Simulation summary

- cubic cesium thallium ruthenium hydride CsTlRuH₆ (space group F4̄3m, No. 216): TM (remark: doubtful: it includes the strain energy of another functional's geometry) formation energy per atom 0.29 eV/atom
- tetragonal cadmium lead phosphide CdPbP₂ (space group P4̄m2, No. 115): SevenNet-l3i5 (machine-learned potential) formation energy per atom 0.09 eV/atom
- TiMnTe4 (space group P-3m1): vdW-DF-cx (remark: doubtful: it includes the strain energy of another functional's geometry) formation energy per atom -0.44 eV/atom
- rhombohedral LuOH (space group R3̄m, No. 166): r2SCAN formation energy per atom -2.47 eV/atom